[GGA-PBEsol] orthorhombic TiTaSi4 in Amm2: a-axis length = 3.572 angstrom, cell length b = 3.527 angstrom, c = 13.57 angstrom, mass density = 6.628 g/cm^3, avg. NN distance rNN = 2.502 angstrom, minimum interatomic distance = 2.411 angstrom
[GGA-PBE] trigonal In2AlAsSb2 in P3m1: a-axis length = 4.493 angstrom, c = 11.01 angstrom
[rVV10] monoclinic ScBiSb2Te6 in Cm: a-axis length = 20.71 angstrom, cell length b = 4.345 angstrom, c = 7.602 angstrom, mass density = 6.175 g/cm^3, avg. NN distance rNN = 3.006 angstrom, β (conventional cell) = 96.67 degrees
[PBE+D3(BJ)] hexagonal TaSe2 in P63/mmc: a-axis length = 3.425 angstrom, c = 12.69 angstrom, mass density = 8.728 g/cm^3, avg. NN distance rNN = 2.596 angstrom, avg. interlayer spacing = 6.347 angstrom [expt.: a = 3.434, c = 12.692 Å (2H), density 8.66 g/cm³ (2H)]
[PBE+D3(BJ)] Ga8Se7S in P3m1, As substituting for Se (site 4 of 7), 4.76% As: a-axis length = 3.774 angstrom, c = 31.22 angstrom, ⟨dNN⟩ (dopant site, 3-fold coordination) = 2.417 angstrom, volume change per atom = -0.656 %
[GGA-PBE] monoclinic SnSiGe2 in Pm: a-axis length = 7.241 angstrom, cell length b = 4.177 angstrom, c = 10.24 angstrom
[GGA-PBEsol] rock-salt TaC, N_C defect, 1/16 substitution: a-axis length = 4.436 angstrom, ⟨dNN⟩ (dopant site, 6-fold coordination) = 2.276 angstrom, volume change per atom = -0.187 %
[PBE+D3(BJ)] monoclinic Ti2Sn2S7Se in Cm: a-axis length = 11.20 angstrom, cell length b = 7.085 angstrom, c = 6.285 angstrom, mass density = 4.238 g/cm^3, avg. NN distance rNN = 2.471 angstrom, β (conventional cell) = 91.16 degrees
[GGA-PBEsol] cubic Cd4SeS3 in P-43m, Ag_Cd defect, 1/16 substitution: a-axis length = 5.866 angstrom, ⟨dNN⟩ (dopant site, 4-fold coordination) = 2.504 angstrom, volume change per atom = -0.732 %
[GGA-PBEsol] tetragonal Sc5GaN6 in P4/mmm, Ca_Sc defect (site 2 of 3), 1/20 substitution: a-axis length = 3.158 angstrom, c = 13.33 angstrom, ⟨dNN⟩ (dopant site, 6-fold coordination) = 2.333 angstrom, volume change per atom = 1.112 %
[GGA-PBE] Co3S4 in Fd-3m, Te substituting for S, 6.25% Te: a-axis length = 9.360 angstrom, ⟨dNN⟩ (dopant site, 4-fold coordination) = 2.477 angstrom, volume change per atom = 2.354 %
[GGA-PBE] monoclinic GeSn2N4 in Pm, Al_Sn defect (site 1 of 4), 25% Al substitution: a-axis length = 8.384 angstrom, cell length b = 3.280 angstrom, c = 8.410 angstrom, ⟨dNN⟩ (dopant site, 4-fold coordination) = 1.930 angstrom, volume change per atom = -4.575 %
[GGA-PBE] Mg2SnSiN4 in I-4: a-axis length = 4.742 angstrom, c = 8.888 angstrom
[GGA-PBEsol] trigonal Ga3AlN4 in P3m1: a-axis length = 3.164 angstrom, c = 10.28 angstrom
[GGA-PBE] trigonal Cd2ZnTe3 in P3m1, Mg_Zn defect, 1/4 substitution: a-axis length = 4.600 angstrom, c = 11.28 angstrom, ⟨dNN⟩ (dopant site, 4-fold coordination) = 2.840 angstrom, volume change per atom = 1.187 %
[r²SCAN] InGaSSe, ultrathin sheet: a-axis length = 3.821 angstrom, geometric thickness (center to center of the outermost atoms) = 4.965 angstrom